Computed values

Ir4Ga8Si [Cmce]; r²SCAN; shear modulus: 85 GPa; Young's modulus: 220 GPa
Al1 Nb1 O3 (20-1) [C2/m, No. 12]; r²SCAN; surface energy: 1.45 J/m2
In2S3 [R-3c]; perturbation theory (r²SCAN); electronic permittivity, as AMSET was given it: 7.9
Ta2O3Br3 [Pmmm], gap: G0W0, wavelength: 589, thickness: 500; r²SCAN with independent particles and G0W0's gap, at long wavelengths; long-wave refractive index by independent particles: 1.96; long-wave birefringence by independent particles: 0.172
Sc1 Se3 Y1 [Pnma, No. 62]; r²SCAN; magnetic moment: 0.00 μB/atom
Al4 Ge3 Os8 Si6 (10-1) [C2/c, No. 15]; r²SCAN; surface energy: 2.34 J/m2
C1 I2 Zr2 [R-3m, No. 166]; r²SCAN+D4; shear modulus: 25 GPa; Young's modulus: 62 GPa
B6 Mg1 Si2 [R3m, No. 160]; r²SCAN; bulk modulus: 107 GPa